Calculated properties

According to HSE06 + SOC, BiAsSe3 (space group R3m) has a undoped conductivity over relaxation time (300 K) of 0.00016 ×10¹⁸ per Ω m s, a undoped conductivity over relaxation time (600 K) of 0.046 ×10¹⁸ per Ω m s and a undoped conductivity over relaxation time (900 K) of 0.41 ×10¹⁸ per Ω m s.